DFT results

At the collision-limit rate theory on r2SCAN-D4//ωB97X-D3(BJ) level, the gas-phase reaction Hf(NH₂)₂Cl₂ + NH₃ → Hf(NH₂)₃Cl + HCl (remark: the same calculation in ωB97M-V missed its lab check on rates; no saddle was found, and the real rate may be far lower) shows a log10 of an upper limit on the rate constant (cm³ molecule⁻¹ s⁻¹) at 100 °C in the high-pressure limit of -23.2, a log10 of an upper limit on the rate constant (cm³ molecule⁻¹ s⁻¹) at 200 °C in the high-pressure limit of -20.2, a log10 of an upper limit on the rate constant (cm³ molecule⁻¹ s⁻¹) at 300 °C in the high-pressure limit of -18.3 and a log10 of an upper limit on the rate constant (cm³ molecule⁻¹ s⁻¹) at 400 °C in the high-pressure limit of -16.9.

At the collision theory for hard spheres 5 Å across level, the gas-phase oxidative-addition pathway from Ru(PF₃)₄ + H₂ to RuH₂(PF₃)₄ (remark: not checked against measurements; no saddle was found, and the real rate may be far lower; may be far slower at low pressure) shows a log10 of an upper limit on the rate constant (cm³ molecule⁻¹ s⁻¹) at 100 °C in the high-pressure limit of -8.8, a log10 of an upper limit on the rate constant (cm³ molecule⁻¹ s⁻¹) at 200 °C in the high-pressure limit of -8.8, a log10 of an upper limit on the rate constant (cm³ molecule⁻¹ s⁻¹) at 300 °C in the high-pressure limit of -8.7 and a log10 of an upper limit on the rate constant (cm³ molecule⁻¹ s⁻¹) at 400 °C in the high-pressure limit of -8.7.

According to collision-limit rate theory on PW6B95-D3(BJ)//ωB97X-D3(BJ), the ligand-exchange pathway from HfH₂Cl₂ + BH₃ to HfH₃Cl + BH₂Cl in the gas phase (remark: not checked against measurements; no saddle was found, and the real rate may be far lower; the pair may be trapped as a complex) has a log10 of an upper limit on the rate constant (cm³ molecule⁻¹ s⁻¹) at 100 °C in the high-pressure limit of -25.5, a log10 of an upper limit on the rate constant (cm³ molecule⁻¹ s⁻¹) at 200 °C in the high-pressure limit of -22.0, a log10 of an upper limit on the rate constant (cm³ molecule⁻¹ s⁻¹) at 300 °C in the high-pressure limit of -19.6 and a log10 of an upper limit on the rate constant (cm³ molecule⁻¹ s⁻¹) at 400 °C in the high-pressure limit of -18.0.

At the collision-limit rate theory on r2SCAN-D4//ωB97X-D3(BJ) level, the gas-phase protolysis Co(acac)2 + CH3OH → Co(CH3O)(acac) + Hacac (Hacac: acetylacetone (enol), acac: acetylacetonate) (remark: the same calculation in ωB97M-V missed its lab check on rates; no saddle was found, and the real rate may be far lower) shows a log10 of an upper limit on the rate constant (cm³ molecule⁻¹ s⁻¹) at 100 °C in the high-pressure limit of -22.5, a log10 of an upper limit on the rate constant (cm³ molecule⁻¹ s⁻¹) at 200 °C in the high-pressure limit of -19.3, a log10 of an upper limit on the rate constant (cm³ molecule⁻¹ s⁻¹) at 300 °C in the high-pressure limit of -17.1 and a log10 of an upper limit on the rate constant (cm³ molecule⁻¹ s⁻¹) at 400 °C in the high-pressure limit of -15.7.